oxygen interstitial at the 40.5° asymmetric Σ23 grain boundary (5 -14 3)/(-5 -13 6) in body-centered cubic molybdenum (site ranked 82 of 86 by stability with a machine-learned interatomic potential (1 = most stable), 0.66 solute atoms/nm²) was studied in r2SCAN (remark: not checked against measurements), where its segregation energy from its most stable site in bulk Mo (negative if bound) equals -0.32 eV.